an α-In2Se3-type monolayer of Ga2Se2Te (Se-Ga-Te-Ga-Se from the bottom), relaxed from a polar start, fourfold metal below and sixfold above; PBEsol (remark: not checked against measurements; rough, as the gap is nearly or fully closed; the polar form is unstable; another form is lower than the polar one); vertical distance between the topmost and bottommost atoms: 6.66 angstrom; height of the central anion layer above the metals' mean position: 0.384 angstrom; vertical 2D polarization (up is positive): -8.02 pC/m; electrostatic potential offset of the upper vacuum from the lower vacuum: -0.906 V